First-principles data

Task: estimate the transition-state theory with Eckart tunneling on ωB97M-V//ωB97X-D3(BJ) result for the gas-phase oxidative addition CuCp + SiH2Cl2 → CuH(SiHCl2)Cp (remark: this method missed its lab check on rates; part of the path wasn't followed, so the barrier may be higher; needs a change of spin, so may be far slower; may be far slower at low pressure; a path in another spin may be far faster).
Answer: log_10 P_rxn per collision (triplet PES, T = 100 °C, high-pressure limit) -28.7, log_10 P_rxn per collision (triplet PES, T = 200 °C, high-pressure limit) -23.4, log_10 P_rxn per collision (triplet PES, T = 300 °C, high-pressure limit) -20.0 and log_10 P_rxn per collision (triplet PES, T = 400 °C, high-pressure limit) -17.5

Task: estimate the transition-state theory with Eckart tunneling on ωB97M-V//ωB97X-D3(BJ) result for the gas-phase reaction Hf(CH3O)3Cp + SiH(OSiH3)3 → Hf(Si(OSiH3)3)(CH3O)3 + CpH (second reactant: a molecular model of a hydride; surface modeled: silica) (remark: not checked against measurements; another of the model's groups binds in the highest saddle, which may lie too low).
Answer: log10 of the per-collision reaction probability at 100 °C in the high-pressure limit -40.4, log10 of the per-collision reaction probability at 200 °C in the high-pressure limit -33.4, log10 of the per-collision reaction probability at 300 °C in the high-pressure limit -28.8 and log10 of the per-collision reaction probability at 400 °C in the high-pressure limit -25.5